{"compound": "interstitial H defect in the near-interface region of a SiO2/4H-SiC(11-20) stack", "system": "d = 6.8 Å into 4H-SiC (interface 1), q = +1: 1 C + 1 Si bonded, q = -1: 4 Si bonded", "method": "HISS", "remark": "one site in one model; a metastable level in HSE06; the same calculation in HSE06 missed its lab check", "transition level above valence band of 4H-SiC (+1/0) [eV]": 2.80}